Simulation summary

compound & symmetry & case & functional & result \\
\hline
NiTa2F12 & P-1 & isolated sheet, number of layers: 2 & rVV10 & cleavage energy 0.27 J/m² \\
Cd5Zn3Se6Te2 & R3m & neutral Se vacancy (V_Se) (site 6 of 6), 48-site supercell, all Δμ = 0 relative to the elemental phases & PET-OMat-S+D3(BJ) (machine-learned potential) & formation energy 2.84 eV \\